PBEsol gives monoclinic Al₅BP₆ (space group Cm) a lowest optical phonon at the zone centre (negative if imaginary) of 109.5 cm⁻¹ and a mean electronic relative permittivity of 9.091.

r²SCAN+rVV10 predicts that orthorhombic ordered SnS₀.₅Se₀.₅ (space group Pmn2₁) (at 2 GPa) has a lowest optical phonon at the zone centre (negative if imaginary) of 39.67 cm⁻¹.

SevenNet-l3i5+D3(BJ) (machine-learned potential) predicts that rhombohedral lanthanum lutetium oxide (space group R3̄c) has a lowest optical phonon at the zone centre (negative if imaginary) of -92.39 cm⁻¹.

r²SCAN gives a sheet of WSSe (-1% biaxial strain in its plane) a lowest optical phonon at the zone centre (negative if imaginary) of 204.6 cm⁻¹.